MoF6(ads) on CH3-precovered Mo(110) with a CH3 areal density of 5.3 × 10^14 cm⁻², 1.12 nm² surface supercell by rev-vdW-DF2 → net Bader charge on the adsorbate -1.93 e, work function change on adsorption 1.47 eV, highest harmonic wavenumber of the adsorbate 600 cm-1
Si(ads) on Ru(0001) predosed with O to 11.8 atoms per nm², 1.02 nm² surface supercell by rev-vdW-DF2 → net Bader charge on the adsorbate 0.61 e, work function change on adsorption -0.22 eV, highest harmonic wavenumber of the adsorbate 330 cm-1